First-principles data

LAK on r2SCAN geometries run on amorphous InGaZnO4 of low density (4.75 g/cm³), O atom (bonded to 2 Ga and 1 Zn; 2.78 Å from the defect) at interstitial H (charge -1; as H on metal; nearest metals Ga at 1.6 Å, Zn at 2.1 Å, Ga at 3.2 Å, Zn at 3.4 Å and In at 3.7 Å) (remark: such values missed their lab check; a learned potential made the glass; usually not the lowest form at this charge) finished: quadrupole coupling C_Q of ¹⁷O = 4.25 MHz
LAK on r2SCAN geometries run on a-In-Zn-O (cation ratio In:Zn = 1:5), O atom (bonded to 4 Zn; 2.86 Å from the defect) at interstitial H (charge -1; as H on metal; nearest metals Zn at 1.6 Å, Zn at 1.7 Å, Zn at 2.4 Å, Zn at 2.6 Å and Zn at 3.1 Å) (remark: such values missed their lab check; a learned potential made the glass; usually not the lowest form at this charge) finished: quadrupole coupling C_Q of ¹⁷O = -2.57 MHz
HSE06 on r2SCAN geometries run on amorphous In-Ga-Zn oxide (In:Ga:Zn = 1:1:2), O atom (neighbours Ga at 1.84 Å (which has 4 O), Zn at 2.01 Å (3 O), Zn at 2.10 Å (4 O), In at 2.21 Å (6 O); 3.74 Å from the defect) at an O vacancy (charge +2; the missing O was bonded to 3 In and 1 Zn; nearest metals In at 2.1 Å, In at 2.2 Å, Zn at 2.4 Å, In at 2.8 Å and Zn at 3.5 Å) (remark: such values missed their lab check; a learned potential made the glass; includes a lasting rearrangement of the glass; the sign means little, as η is near 1) finished: quadrupole coupling C_Q of ¹⁷O = 3.27 MHz, field-gradient asymmetry η = 0.99
r2SCAN run on am-Ga₂O₃, O atom (bonded to 3 Ga; 2.89 Å from the defect) at interstitial H (charge -1; as H on metal; nearest metals Ga at 1.7 Å, Ga at 1.8 Å, Ga at 2.6 Å, Ga at 3.2 Å and Ga at 3.4 Å) (remark: such values missed their lab check; a learned potential made the glass; usually not the lowest form at this charge) finished: quadrupole coupling C_Q of ¹⁷O = 5.31 MHz, field-gradient asymmetry η = 0.35
LAK on r2SCAN geometries run on amorphous In-Ga-Zn oxide (In:Ga:Zn = 5:1:3), O atom (bonded to 2 In and 1 Ga; 3.02 Å from the defect) at an O vacancy holding two H (charge 0; as two H on metals; the missing O was bonded to 3 In and 1 Ga; nearest metals Ga at 1.9 Å, In at 2.3 Å, In at 2.3 Å, In at 2.4 Å and In at 3.5 Å) (remark: such values missed their lab check; a learned potential made the glass) finished: quadrupole coupling C_Q of ¹⁷O = 5.58 MHz
LAK on r2SCAN geometries run on In-Ga-Zn oxide (amorphous, 4:2:3 metal atomic ratio), O atom (bonded to 2 In and 1 Zn; 2.51 Å from the defect) at an O vacancy (charge +2; the missing O was bonded to 2 In and 2 Ga; nearest metals Ga at 2.3 Å, In at 2.3 Å, Ga at 2.6 Å, In at 2.6 Å and In at 3.4 Å) (remark: such values missed their lab check; a learned potential made the glass) finished: quadrupole coupling C_Q of ¹⁷O = 6.22 MHz
LAK on r2SCAN geometries run on a-Ga-Zn-O (cation ratio Ga:Zn = 1:1), O atom (bonded to 2 Ga and 1 Zn; to 1 Ga and 2 Zn without the defect; 1.95 Å from the defect) at an O vacancy holding two H (charge +2; as one H on metal and a hydroxyl; the missing O was bonded to 2 Ga and 1 Zn; nearest metals Ga at 1.7 Å, Ga at 2.1 Å, Zn at 2.2 Å, Zn at 3.3 Å and Zn at 3.5 Å) (remark: such values missed their lab check; a learned potential made the glass) finished: quadrupole coupling C_Q of ¹⁷O = 4.02 MHz
r2SCAN run on a-In-Zn-O (cation ratio In:Zn = 2:1), O atom (bonded to 3 In and 1 Zn at 2.01 to 2.37 Å), quenched structure 1, no defects (remark: such values missed their lab check; a learned potential made the glass) finished: quadrupole coupling C_Q of ¹⁷O = 1.66 MHz, field-gradient asymmetry η = 0.25
r2SCAN run on In-Ga-Zn oxide (amorphous, 5:1:6 metal atomic ratio), O atom (bonded to 2 In and 2 Zn at 2.00 to 2.21 Å), quenched structure 4, no defects (remark: such values missed their lab check; a learned potential made the glass; the sign means little, as η is near 1) finished: quadrupole coupling C_Q of ¹⁷O = 2.26 MHz, field-gradient asymmetry η = 0.98
LAK on r2SCAN geometries run on In-Ga-Zn oxide (amorphous, 2:1:2 metal atomic ratio), O atom (bonded to 2 Ga and 1 Zn; 2.95 Å from the defect) at an O vacancy (charge +2; the missing O was bonded to 2 In and 1 Zn; nearest metals In at 2.3 Å, In at 2.4 Å, Zn at 2.8 Å, In at 2.8 Å and In at 3.1 Å) (remark: such values missed their lab check; a learned potential made the glass) finished: quadrupole coupling C_Q of ¹⁷O = 3.07 MHz
HSE06 on r2SCAN geometries run on a-In-Ga-O (cation ratio In:Ga = 1:1), O atom (bonded to 3 Ga; 2.58 Å from the defect) at an O vacancy (charge 0; the missing O was bonded to 1 In and 2 Ga; nearest metals Ga at 1.6 Å, In at 1.6 Å, Ga at 2.7 Å, Ga at 3.0 Å and In at 3.2 Å) (remark: such values missed their lab check; a learned potential made the glass) finished: quadrupole coupling C_Q of ¹⁷O = 4.91 MHz